Calculated properties

formula, space group, theory, result
tetragonal Ti2NiPd9, P4/mmm, r2SCAN meta-GGA, total magnetic moment per atom 0.0 μB/atom
monoclinic RbLiNpBr5, C2/c, r²SCAN+U, ΔEf -1.9 eV/atom
triclinic C28H34CoN4O12, P-1, r²SCAN+rVV10, nearest-neighbour bond length d(Co–O) 2.07 Å
In4Sn5, C2/m, r2SCAN meta-GGA, V/N 27 Å³ per atom
hexagonal CaNi3Al2, P6/mmm, r2SCAN meta-GGA, imaginary part of the dielectric constant due to interband transitions at 3 eV 5.0; imaginary part of the dielectric constant due to interband transitions at 5 eV 4.6
orthorhombic LiAlSe2, Pna21, r2SCAN meta-GGA, electric field gradient (EFG) Vzz at lithium nuclei 0.029 ×10²¹ V/m²; quadrupole asymmetry parameter for lithium 0.52; magnitude of the Li quadrupole coupling constant 0.028 MHz; frequency of the uppermost Li NQR line 0.015 MHz; electric field gradient (EFG) Vzz at aluminum nuclei -0.183 ×10²¹ V/m²; quadrupole asymmetry parameter for aluminum 0.17
monoclinic NaAgNpS3, P21/m, r2SCAN meta-GGA, Np spin moment magnitude (with SOC) 2.75 μB
tetragonal CaLa2In2, P4/mbm, r2SCAN meta-GGA, shear modulus of elasticity 21.7 GPa; elastic modulus 55.9 GPa; Poisson's ratio ν 0.29; ρ 5.38 g/cm^3; B 43.7 GPa; AU 2.3